Calculated properties

When In3Se2 (space group R-3m, No. 166) is calculated with DFT (PBEsol), the N(E) within ~0.2 eV of EF is 0.299 states/eV per atom.
When a Hf2TaRu(110) slab (space group P4/mmm, No. 123) (d_slab = 6.8 Å) is calculated with DFT (PBEsol), the N(E) within ~0.2 eV of EF is 0.973 states/eV per atom.
We ran r2SCAN meta-GGA on a LaPdIn2(001) slab (space group Cmcm, No. 63) (d_slab = 11.2 Å) and found that its N(E) within ~0.2 eV of EF is 0.599 states/eV per atom.
We ran r2SCAN meta-GGA on a GaAl2PAs2(100) slab (space group Immm, No. 71) (d_slab = 7.2 Å) and found that its N(E) within ~0.2 eV of EF is 0.206 states/eV per atom.
When an YAlSi(110) slab (space group I41md, No. 109) (d_slab = 7.2 Å) is calculated with WC, the N(E) within ~0.2 eV of EF is 0.462 states/eV per atom.
We ran r2SCAN meta-GGA on the (100) surface of La5GaSe4 (space group I4/m) (19.2 Å film) and found that its N(E) within ~0.2 eV of EF is 0.449 states/eV per atom.
We ran r2SCAN-L on a BaAg2GaGe(100) slab (space group P4/nmm, No. 129) (d_slab = 9.1 Å) and found that its N(E) within ~0.2 eV of EF is 0.644 states/eV per atom.
When a (110) thin film of Pd2AgGa (approximately 8 Å thick) is calculated with HSE06 hybrid DFT, the N(E) within ~0.2 eV of EF is 0.217 states/eV per atom.